pristine MgO(100), surface Mg atom (bonded to 5 O, and to C of the adsorbate; level with the adsorbate-free surface's top heavy atom) beside intact adsorbed AlMe3, θ = 0.71 nm⁻² by PBEsol ΔSCF on r²SCAN+rVV10 geometries (remark: its lab check passed, but had no case like this) → Mg 2p3/2 CLS relative to the substrate component 0.65 eV